Calculated properties

[r²SCAN+rVV10] F-43m BeSe(110) covered by P6_3/mmc Er(10-11) (remark: this method failed a lab check: work of separation): work of separation = 1.49 J/m^2
[r²SCAN+rVV10] Fm-3m Cu(111) on I4/m Ti4O5(001), fit 2: work of separation = 1.90 J/m^2, minimum atom–atom distance between film and substrate = 2.48 Å, V_CPD = 2.77 eV